First-principles data

[AM05] RbLiH2Br2Cl2 in C2: energy relative to the composition-weighted average of RbLiH2Cl4 and RbLiH2Br4 in their I222 forms = -2.556 meV per atom